{"formula": "zinc indium gallium oxide ZnInGaO4", "sg": "R3m", "case": "Au_In defect, ordered host, 1×10²⁰ defects per cm³ in charge state +2, excluding free-carrier scattering", "xc": "PBEsol (partly with r²SCAN force constants) + T-matrix and Boltzmann transport", "remark": "the same calculation in r2SCAN missed its lab check on dopants that give free carriers; the defect's scattering is probably a little low; the change in the bonds probably reaches beyond the atoms calculated; the real, disordered material conducts heat much less well", "mean phonon-defect scattering rate τ⁻¹ at 0.5 THz from the force-constant perturbation VK alone [ns⁻¹]": 0.037, "mean phonon-defect scattering rate τ⁻¹ at 1 THz from the force-constant perturbation VK alone [ns⁻¹]": 0.56, "mean phonon-defect scattering rate τ⁻¹ at 1.5 THz from the force-constant perturbation VK alone [ns⁻¹]": 3.0}